First-principles data

At the LAK ΔSCF on r2SCAN geometries level, a Zn atom (neighbours O at 1.95, 2.02, 2.04 and 2.24 Å; H at 1.82 Å; nearest metal In at 2.93 Å; 1.82 Å from the defect) at an O vacancy holding two H (charge 0; as two H on metals; the missing O was bonded to 2 In, 1 Ga and 1 Zn; nearest metals In at 2.1 Å, Zn at 2.2 Å, Ga at 2.3 Å, In at 2.6 Å and Zn at 3.0 Å) in InGaZnO₄ with an amorphous structure (remark: not checked against measurements; a learned potential made the glass) shows a Zn 2p BE shift vs. mean Zn BE of the defect-free film of -0.43 eV.